compound  symmetry  system  method  result
PbSi₄O₉  C2  -  MACE-MPA-0 (machine-learned potential)  lowest optical phonon at the zone centre (negative if imaginary) 47.40 cm⁻¹
delafossite CuScO₂  R-3m  -2.4% uniaxial strain along [1-100], other dimensions held  r²SCAN  lowest optical phonon at the zone centre (negative if imaginary) 136.7 cm⁻¹; mean electronic relative permittivity 5.577; long-wavelength refractive index (mean over directions) 2.361
Hf3TiRh4Sb4  P-43m  -  PET-OMat-S (machine-learned potential)  lowest optical phonon at the zone centre (negative if imaginary) 96.35 cm⁻¹
Co2MnNiB2  Fmm2  +1.5% shear strain between [001] and [100]  r²SCAN  lowest optical phonon at the zone centre (negative if imaginary) 143.9 cm⁻¹
NiAs-type titanium monosulfide  -  -0.8% biaxial strain in the (10-10) plane  r²SCAN  lowest optical phonon at the zone centre (negative if imaginary) 246.5 cm⁻¹
AuCs₂Cl  R-3m  -  GGA-PBEsol  lowest optical phonon at the zone centre (negative if imaginary) 45.19 cm⁻¹; mean electronic relative permittivity 3.156; long-wavelength refractive index (mean over directions) 1.777; birefringence (extraordinary less ordinary index) -0.031
LiPbIrH6  F-43m  -  LDA  lowest optical phonon at the zone centre (negative if imaginary) 58.31 cm⁻¹
Ge₂SeTe  I-42d  -  PET-OMat-S (machine-learned potential)  lowest optical phonon at the zone centre (negative if imaginary) -73.46 cm⁻¹
Zr₂Sc  I4/mmm  -  vdW-DF2  lowest optical phonon at the zone centre (negative if imaginary) 78.70 cm⁻¹
Al₃Ga₃P₂Sb₄  P3m1  -  r²SCAN  lowest optical phonon at the zone centre (negative if imaginary) 34.52 cm⁻¹
Sn₃Si₅GeC₃  Cm  +3% biaxial strain in the (001) plane  PET-OMAD-S (machine-learned potential)  lowest optical phonon at the zone centre (negative if imaginary) 96.63 cm⁻¹
Na2Ga2O2SSe  Pm  -  r²SCAN  lowest optical phonon at the zone centre (negative if imaginary) 76.29 cm⁻¹; mean electronic relative permittivity 3.710; long-wavelength refractive index (mean over directions) 1.926
Sr2ScNbO6  Fm-3m  on the lattice of Sr2AlNbO6  GGA-PBEsol  lowest optical phonon at the zone centre (negative if imaginary) -207.1 cm⁻¹; mean electronic relative permittivity 4.969; long-wavelength refractive index (mean over directions) 2.229; birefringence (extraordinary less ordinary index) 0.000
Ga₂AgPdLa  I-4m2  -  r²SCAN  lowest optical phonon at the zone centre (negative if imaginary) 45.99 cm⁻¹
LaScO3  P63/mmc  -  GGA-PBEsol  lowest optical phonon at the zone centre (negative if imaginary) 77.95 cm⁻¹
HgCd₂MgTe₄  P-42m  at 2 GPa  GGA-PBEsol  lowest optical phonon at the zone centre (negative if imaginary) 16.61 cm⁻¹
VTaW₂C₂  Cm  -  GGA-PBEsol  lowest optical phonon at the zone centre (negative if imaginary) 120.9 cm⁻¹; electron-phonon coupling constant λ 0.488; electrons' mean free path at 300 K 4.678 nm
In₂CaS₃O  Cm  -  GGA-PBEsol  lowest optical phonon at the zone centre (negative if imaginary) 76.76 cm⁻¹; mean electronic relative permittivity 5.952; long-wavelength refractive index (mean over directions) 2.440
NiCu2  P-3m1  -  MEAM (force field)  lowest optical phonon at the zone centre (negative if imaginary) 101.3 cm⁻¹
TlCl₂Br  Cm  at 4.5 GPa  HSE06+D3  lowest optical phonon at the zone centre (negative if imaginary) 32.34 cm⁻¹
In₄AsSb₃  P3m1  -  SevenNet-0 (machine-learned potential)  lowest optical phonon at the zone centre (negative if imaginary) 27.37 cm⁻¹
Bi₂Fe  I4/mcm  -  GGA-PBEsol  lowest optical phonon at the zone centre (negative if imaginary) -34.98 cm⁻¹
BaScAl  I4/mmm  -  HSE  lowest optical phonon at the zone centre (negative if imaginary) 73.75 cm⁻¹
Cd₅ZnS₄Te₂  P1  -  Stillinger-Weber (force field)  lowest optical phonon at the zone centre (negative if imaginary) 71.49 cm⁻¹